Computed values

NbIBr2Cl (#71), (112) surface | r2SCAN+rVV10 | surface energy 0.19 J/m²
MoVTi3 (#11), (10-2) surface | DFT-r2SCAN | surface energy 2.21 J/m²
inverse Heusler CoFe2Si (#216), (111) surface | DFT-r2SCAN | surface energy 2.56 J/m²
Heusler Co2TiSn (Fm-3m), (111) surface | DFT-r2SCAN | surface energy 2.56 J/m²
TiNi4GeO8 (#216), (100) surface | r2SCAN+U | surface energy 1.60 J/m²
PtNi7Ge8 (#2), (-111) surface, spin-paired calculation | DFT-r2SCAN | surface energy 1.37 J/m²
Mg3ZnSe4 (P-43m), (110) surface | DFT-r2SCAN | surface energy 0.51 J/m²
NiSr2TeO6 (#87), (101) surface | r2SCAN+U (remark: may be polar) | surface energy 1.81 J/m²
BaKBP2O8 (#9), (021) surface | DFT-r2SCAN | surface energy 0.68 J/m²
Rh2MgS4 (#227), (110) surface | DFT-r2SCAN (remark: may be polar) | surface energy 1.17 J/m²
Rb4Hf3S14 (C2/c), (31-3) surface | r2SCAN+rVV10 | surface energy 0.34 J/m²
Ag2BaF4 (#88), (211) surface | DFT-r2SCAN | surface energy 0.39 J/m²